Computed values

Calculations on TiNiSi-type LaPtSn (space group Pnma) with DFT (r2SCAN) yield a Drude plasma energy ħΩ_p of 2.94 eV, a √⟨v_F²⟩ of 3.40 ×10⁵ m/s, a ρ_0 × λ of 21.1 ×10⁻¹⁶ Ω m², a minimum plasma frequency of 2.41 eV, an ω_p,max of 3.68 eV and a ρλ product along the best axis of 13.2 ×10⁻¹⁶ Ω m².
With DFT (r2SCAN), we obtain for CeHO (space group R-3m) a calculated E_g of 0.38 eV.
Calculations on La4Ga2O (space group I4/mmm) with DFT (r2SCAN) yield an average Bader volume per La atom of 26.0 Å3, an average Bader volume per Ga atom of 38.7 Å3 and an average Bader volume per O atom of 13.2 Å3.
With DFT (r2SCAN), we obtain for CdNp4O12 (space group P-1) a m_e* of 5.40 mₑ.